{"compound": "C6H10INO2", "space_group": "P-1", "method": "LDA", "remark": "doubtful", "directional harmonic mean hole mass ⟨1/mh*⟩⁻¹ [m₀]": 3.184}
{"compound": "SnPtHf6", "space_group": "P3", "method": "PET-MAD-S 1.6 (machine-learned potential)", "isotropic aggregate VS [km/s]": 1.948, "elastic-constant Debye temperature TD [K]": 236.3}
{"compound": "La2FeIr4Sn3", "space_group": "P-4m2", "system": "on the lattice of La2FeIr4Ge3", "method": "optB86b-vdW", "net spin moment [μ_B/atom]": 0.22}
{"compound": "wurtzite magnesium sulfide", "system": "started as wurtzite", "method": "r²SCAN", "calculated lowest direct bandgap [eV]": 4.162}